Calculated properties

Within PBEsol at r2SCAN's lattice, C on O's site next to Sc on Hf's site in HfO2 (space group Pca21) (charge +3, at a 3-fold site of O, C1 symmetry) is found to have a mean distance from C to 2 O neighbours (for the defect's C) of 1.321 Å.
Within PBEsol at r2SCAN's lattice, the C–Cu complex (C_Si–Cuᵢ) in alpha-quartz SiO₂ (q = 0, point group C1) is found to have a mean distance from C to 2 O neighbours (for the defect's C) of 1.289 Å.
The C–Ga complex (CO–GaZr) in monoclinic ZrO₂ (q = +3, 3-coordinate O site, point group C1) was studied in RPBE at r2SCAN's lattice, where its mean distance from C to 2 O neighbours (for the defect's C) equals 1.280 Å.
The C–Y complex (CO–YAl) in sapphire (Al₂O₃) (q = +3, point group C1) was studied in r²SCAN, where its mean distance from C to 2 O neighbours (for the defect's C) equals 1.422 Å and its net spin moment equals 1 μB.